Formula & Symmetry & Case & Method & Remark & Result \\
\hline
B20 RuSi & - & uniaxially strained by +1.5% along [001] & rVV10 & - & elastic strain energy 1.452 meV atom⁻¹; σ$_{uniaxial}$ (tensile > 0) 2.246 GPa \\
β-Al2TiO5 & Cmcm & +1.5% biaxial strain in the (100) plane, other dimensions held & PBEsol & - & elastic strain energy 5.544 meV atom⁻¹; average in-plane stress (tensile positive) 5.604 GPa \\
stannite Cu$_{2}$HgSnSe$_{4}$ & I$\bar{4}$2m, no. 121 & uniaxially strained by +1.5% along [110] & SevenNet-l3i5+D3(BJ) (machine-learned potential) & - & elastic strain energy 0.790 meV atom⁻¹; σ$_{uniaxial}$ (tensile > 0) 0.698 GPa \\
CdSn2Se2Te & P3m1 & +1.5% biaxial strain in the (0001) plane & r2SCAN & - & elastic strain energy 2.895 meV atom⁻¹; average in-plane stress (tensile positive) 1.122 GPa \\
Ta3ZrW2 & P4/mmm & +2% uniaxial strain along [001] & PET-OMAD-S (machine-learned potential) & - & elastic strain energy 3.555 meV atom⁻¹; σ$_{uniaxial}$ (tensile > 0) 3.237 GPa \\
SnSi$_{2}$Ge$_{3}$ & P3m1, no. 156 & -1.5% biaxial strain parallel to (0001) & PET-OMat-S (machine-learned potential) & - & elastic strain energy 4.761 meV atom⁻¹; average in-plane stress (tensile positive) -2.082 GPa \\
MgLaCu$_{2}$ & Fm$\bar{3}$m, no. 225 & +3.6% biaxial strain parallel to (111) & HSE12s & doubtful & elastic strain energy 8.190 meV atom⁻¹ \\
ordered ZnS$_{0.4}$Se$_{0.2}$Te$_{0.4}$ & Cm, no. 8 & -1% biaxial strain parallel to (001) & r2SCAN+rVV10 & - & elastic strain energy 1.459 meV atom⁻¹; average in-plane stress (tensile positive) -1.020 GPa \\
Ti3InN & Pm-3m & -1% biaxial strain in the (001) plane & vdW-DF3-opt1 & - & elastic strain energy -0.151 meV atom⁻¹; average in-plane stress (tensile positive) -0.489 GPa \\
γ-GeTe & Pnma & +3% biaxial strain in the (001) plane & r2SCAN+rVV10 & - & elastic strain energy 9.724 meV atom⁻¹; average in-plane stress (tensile positive) 1.745 GPa \\
TaV$_{2}$ Laves phase & Fd$\bar{3}$m, no. 227 & +1.6% biaxial strain parallel to (111) & PET-MAD-S 1.6 (machine-learned potential) & - & elastic strain energy 6.095 meV atom⁻¹; average in-plane stress (tensile positive) 3.983 GPa \\
RbK2InCl4 & P2/m, No. 10 & -1.5% biaxial strain in the (001) plane & PET-OMat-S (machine-learned potential) & - & elastic strain energy 1.154 meV atom⁻¹; average in-plane stress (tensile positive) -0.360 GPa \\